DFT results

Ni substituting for Cu at the Σ5 (310)[001] symmetric tilt grain boundary in fcc Cu, one Ni atom per 0.20 nm² of boundary, pulled along its normal at 0 K with the lateral lattice held, 40-site bicrystal 3.6 Å across at its narrowest with boundaries 12 Å apart, strain counted from the clean bicrystal's length, tension positive by RPBE (remark: the boundary hardly binds this guest, so it's unlikely to reach this coverage; not fully relaxed) → normal stress under 15% tensile strain 8.3 GPa, normal stress under 18% tensile strain 8.1 GPa, normal stress under 21% tensile strain 7.7 GPa